Simulation summary

[r2SCAN meta-GGA] Ti₁₆Li₇N₂₄ in Pmmm, No. 47: shear elastic modulus = 146 GPa, Young's modulus = 357 GPa
[r2SCAN meta-GGA] Ru₃ZrC in Pm3̄m, No. 221: shear elastic modulus = 167 GPa, Young's modulus = 417 GPa
[r²SCAN+U] Al3VO6 in Pna21: shear elastic modulus = 106 GPa, Young's modulus = 273 GPa
[r2SCAN meta-GGA] KSrTiTaN4 in P4/nmm: shear elastic modulus = 49 GPa, Young's modulus = 126 GPa
[r²SCAN+rVV10] TlNb₄Hf₄Ge₈Sb₄Te₄ in Cmmm, No. 65: shear elastic modulus = 42 GPa, Young's modulus = 104 GPa
[r2SCAN meta-GGA] pyrochlore Os₂Lu₂O₇: shear elastic modulus = 95 GPa, Young's modulus = 249 GPa
[r2SCAN meta-GGA] La₂O₄ in P3₁21, No. 152: shear elastic modulus = 51 GPa, Young's modulus = 136 GPa
[r2SCAN meta-GGA] Pd₈Ir₂Co₅ in P1̄, No. 2: shear elastic modulus = 83 GPa, Young's modulus = 217 GPa
[r2SCAN meta-GGA] Bi₂O₂Se in I4/mmm, No. 139: shear elastic modulus = 27 GPa, Young's modulus = 74 GPa [experiment: Young's modulus 59.9 GPa]
[r2SCAN meta-GGA] Pd₂Ce₃O₈ in I4/mmm, No. 139: shear elastic modulus = 57 GPa, Young's modulus = 153 GPa
[r2SCAN meta-GGA] Sn₂AuPd₅ in P4/mmm, No. 123: shear elastic modulus = 32 GPa, Young's modulus = 91 GPa
[r²SCAN+rVV10] Hg₂AgCsSi₂Te₆ in P1̄, No. 2: shear elastic modulus = 8 GPa, Young's modulus = 20 GPa
[r²SCAN+U] Fe₃NiZn₂O₈ in C2/m, No. 12: shear elastic modulus = 72 GPa, Young's modulus = 191 GPa
[r2SCAN meta-GGA] Pb3HfO8 in P2: shear elastic modulus = 55 GPa, Young's modulus = 145 GPa
[r2SCAN meta-GGA] AlCuScLi in F4̄3m, No. 216: shear elastic modulus = 70 GPa, Young's modulus = 165 GPa
[r2SCAN meta-GGA] Pd₉Hf₃K₂P₇ in P6̄, No. 174: shear elastic modulus = 57 GPa, Young's modulus = 148 GPa
[r2SCAN meta-GGA] Rb2GeBr4 in Pnma: shear elastic modulus = 6 GPa, Young's modulus = 14 GPa
[r2SCAN meta-GGA] Sc₄Bi₂N₃ in P3̄m1, No. 164: shear elastic modulus = 28 GPa, Young's modulus = 73 GPa
[r2SCAN meta-GGA] LiNbO3-type ZnGeO3 in R3c: shear elastic modulus = 115 GPa, Young's modulus = 295 GPa
[r2SCAN meta-GGA] V₂TiO₄ in P1, No. 1: shear elastic modulus = 80 GPa, Young's modulus = 207 GPa
[r²SCAN+rVV10] Mg₅Ca₃F₁₆ in P2/c, No. 13: shear elastic modulus = 48 GPa, Young's modulus = 124 GPa
[r2SCAN meta-GGA] Ni₄W₂Ta₃ in P4/mmm, No. 123: shear elastic modulus = 106 GPa, Young's modulus = 278 GPa
[r2SCAN meta-GGA] PtZr₄C₃ in P6₃/mmc, No. 194: shear elastic modulus = 112 GPa, Young's modulus = 283 GPa
[r²SCAN+rVV10] Be₆BPO₄N₄ in Pnma, No. 62: shear elastic modulus = 193 GPa, Young's modulus = 460 GPa